DFT results

monoclinic C22H14N2 (No. 14) (P = 4.5 GPa) was studied in r2SCAN+D3(BJ), where its lattice constant a equals 8.681 Å, its lattice constant b equals 4.947 Å, its lattice constant c equals 14.39 Å, its density equals 1.742 g/cm³, its mean distance to the nearest neighbour equals 1.153 Å and its shortest distance from N to its first shell of neighbours equals 1.010 Å.
Within r²SCAN, CrIr3 (Pm-3m) is found to have a lattice constant a of 3.812 Å, a density of 18.84 g/cm³ and a mean distance to the nearest neighbour of 2.696 Å. In the lab, it shows a = 3.801 Å (α', ordered Cu3Au type).
Within GGA-PBEsol, CrAu2 (I4/mmm) (-1.2% uniaxial strain along [001]) is found to have a lattice constant a of 3.410 Å, a lattice constant c of 8.336 Å, a density of 15.28 g/cm³, a mean distance to the nearest neighbour of 2.751 Å, a shortest distance from Au to its first shell of neighbours of 2.739 Å and a longest distance from Au to its first shell of neighbours of 2.803 Å.
hexagonal Ti3Sn (uniaxial strain ∥ [0001]: +0.75%) was studied in r²SCAN, where its lattice constant a equals 5.881 Å, its lattice constant c equals 4.788 Å, its density equals 6.075 g/cm³, its mean distance to the nearest neighbour equals 2.916 Å, its shortest distance from Ti to its first shell of neighbours equals 2.909 Å and its longest distance from Ti to its first shell of neighbours equals 2.972 Å. In experiments on unstrained Ti3Sn (D0_19, Ni3Sn type, P63/mmc), a = 5.916, c = 4.764 Å. In experiments on unstrained Ti3Sn (P63/mmc), the density is 6 g/cm³.
VPd2Au (P4/mmm) was studied in r²SCAN, where its lattice constant a equals 2.762 Å, its lattice constant c equals 7.897 Å, its density equals 12.70 g/cm³, its mean distance to the nearest neighbour equals 2.674 Å and its shortest distance from Au to another atom equals 2.762 Å.
Within r²SCAN, tetragonal V5Se4 (No. 87) is found to have a lattice constant a of 9.274 Å, a lattice constant c of 3.339 Å, a density of 6.599 g/cm³, a mean distance to the nearest neighbour of 2.484 Å, a shortest distance from Se to its first shell of neighbours of 2.465 Å and a longest distance from Se to its first shell of neighbours of 2.638 Å.
Within HSE, orthorhombic Cu2TiSe2Te (No. 44) is found to have a lattice constant a of 4.101 Å, a lattice constant b of 11.80 Å, a lattice constant c of 5.877 Å, a density of 5.375 g/cm³, a mean distance to the nearest neighbour of 2.429 Å and a shortest distance from Cu to its first shell of neighbours of 2.433 Å.
hexagonal HfZr5O6 (No. 189) was studied in r²SCAN, where its lattice constant a equals 5.277 Å, its lattice constant c equals 6.380 Å, its density equals 7.884 g/cm³ and its mean distance to the nearest neighbour equals 2.170 Å.
KSeO4 (P-1) (+0.75% uniaxial strain along [100]) was studied in HSE, where its lattice constant a equals 5.439 Å, its lattice constant b equals 6.248 Å, its lattice constant c equals 6.942 Å, its density equals 2.757 g/cm³, its mean distance to the nearest neighbour equals 1.769 Å and its shortest distance from O to its first shell of neighbours equals 1.447 Å.
Within r²SCAN, orthorhombic CsPbI3 (caesium lead iodide) (No. 63) (+1.6% biaxial strain parallel to (001)) is found to have a lattice constant a of 4.859 Å, a lattice constant b of 16.10 Å, a lattice constant c of 12.27 Å, a density of 4.989 g/cm³, a mean distance to the nearest neighbour of 3.380 Å and a shortest distance from Cs to its first shell of neighbours of 3.887 Å.
Within HSE, rhombohedral Cd5SSeTe3 (No. 160) is found to have a lattice constant a of 4.485 Å, a lattice constant c of 55.02 Å, a density of 5.489 g/cm³, a mean distance to the nearest neighbour of 2.709 Å, a shortest distance from Te to its first shell of neighbours of 2.797 Å and a longest distance from Te to its first shell of neighbours of 2.837 Å.
monoclinic LiTl2CoF6 (No. 15) was studied in PBE+U, where its lattice constant a equals 9.867 Å, its lattice constant b equals 6.389 Å, its lattice constant c equals 9.869 Å and its β of the conventional cell equals 103.7 °.
Within rev-vdW-DF2, monoclinic CuBiO2 (No. 11) is found to have a lattice constant a of 6.109 Å, a lattice constant b of 3.612 Å, a lattice constant c of 6.632 Å, a density of 7.740 g/cm³, a mean distance to the nearest neighbour of 1.926 Å and a β of the conventional cell of 116.8 °.
Hf2TiSiO8 (P2/m) (at 6 GPa) was studied in r²SCAN, where its lattice constant a equals 4.561 Å, its lattice constant b equals 3.017 Å, its lattice constant c equals 9.168 Å, its density equals 7.386 g/cm³, its mean distance to the nearest neighbour equals 1.897 Å and its shortest distance from Hf to its first shell of neighbours equals 2.011 Å.
Within r²SCAN, orthorhombic TaMoRuIr5 (No. 25) is found to have a lattice constant a of 3.871 Å, a lattice constant b of 3.896 Å, a lattice constant c of 7.756 Å, a density of 19.01 g/cm³ and a mean distance to the nearest neighbour of 2.711 Å.
Within HSE, monoclinic TlCu3Se2 (No. 12) (-1.5% biaxial strain parallel to (001)) is found to have a lattice constant a of 15.01 Å, a lattice constant b of 3.948 Å, a lattice constant c of 8.716 Å, a density of 7.618 g/cm³, a mean distance to the nearest neighbour of 2.557 Å and a shortest distance from Se to its first shell of neighbours of 2.385 Å.